Calculations on CuHfTaTe5 (space group P21/m) with r2SCAN+rVV10 yield a total magnetic moment per atom of 0.00 μ_B/atom.
With DFT-r2SCAN, we obtain for CuV8O20 (space group Pmm2) (remark: the magnetic order is undecided) a total magnetic moment per atom of 0.03 μ_B/atom.
Calculations on monoclinic Na4Mn2Sc3RhO10 (space group Cm) with DFT-r2SCAN yield a total magnetic moment per atom of 0.00 μ_B/atom.
Calculations on Ag2Se (space group Pnma) with r2SCAN+rVV10 yield a total magnetic moment per atom of 0.00 μ_B/atom.
Calculations on GaAlBN3 (space group R3m) with DFT-r2SCAN yield a total magnetic moment per atom of 0.00 μ_B/atom.
With DFT-r2SCAN, we obtain for orthorhombic Ca7Ni13 intermetallic (space group Cmcm) (remark: the magnetic order is undecided) a total magnetic moment per atom of 0.10 μ_B/atom.
Calculations on hexagonal Ti15CrGa8 intermetallic (space group P-6m2) with DFT-r2SCAN yield a total magnetic moment per atom of 0.06 μ_B/atom.
With DFT-r2SCAN, we obtain for triclinic gallium zirconium molybdenum nitride GaZr2MoN5 (space group P-1) a total magnetic moment per atom of 0.00 μ_B/atom.
With DFT-r2SCAN, we obtain for cubic WGa intermetallic (space group Fd-3m) a total magnetic moment per atom of 0.00 μ_B/atom.
With r2SCAN+rVV10, we obtain for monoclinic V2SiSe5 (space group P21/m) a total magnetic moment per atom of 0.50 μ_B/atom.
Calculations on rhombohedral Fe4GeO8 (space group R3m) with DFT-r2SCAN yield a total magnetic moment per atom of 0.77 μ_B/atom.
With r2SCAN+rVV10, we obtain for monoclinic InSbSe (space group Pm) a total magnetic moment per atom of 0.00 μ_B/atom.
With r2SCAN+U, we obtain for Ba4Fe6O13 (space group I-43m) a total magnetic moment per atom of 0.00 μ_B/atom.
With r2SCAN+rVV10, we obtain for monoclinic Sn(OH)Br (space group P21/m) a total magnetic moment per atom of 0.00 μ_B/atom.
With DFT-r2SCAN, we obtain for tetragonal BeAl2SiN4 (space group I-42m) a total magnetic moment per atom of 0.00 μ_B/atom.
With r2SCAN+rVV10, we obtain for orthorhombic tin niobium oxide SnNbO3 (space group Ima2) a total magnetic moment per atom of 0.05 μ_B/atom.
Calculations on rhombohedral nickel scandium oxide NiSc3O6 (space group R-3) with DFT-HSE06 (remark: the magnetic order is undecided) yield a total magnetic moment per atom of 0.00 μ_B/atom.
With DFT-PBEsol, we obtain for Ba-122 (BaFe2As2) a total magnetic moment per atom of 0.00 μ_B/atom.
With DFT-r2SCAN, we obtain for Ti2FeCoSi (space group Cm) a total magnetic moment per atom of 0.00 μ_B/atom.
With r2SCAN+rVV10, we obtain for Pt2ZrSe4 (space group C2/m) a total magnetic moment per atom of 0.00 μ_B/atom.
Calculations on Zn4CO (space group R3m) with DFT-r2SCAN yield a total magnetic moment per atom of 0.00 μ_B/atom.
Calculations on SrNi4Si (space group Pmma) with DFT-r2SCAN yield a total magnetic moment per atom of 0.00 μ_B/atom.
With DFT-r2SCAN, we obtain for trigonal gallium aluminum nitride GaAlN2 (space group P3m1) a total magnetic moment per atom of 0.00 μ_B/atom.
With DFT-r2SCAN, we obtain for triclinic Sr2CuNiCoFeN4 (space group P1) a total magnetic moment per atom of 0.15 μ_B/atom.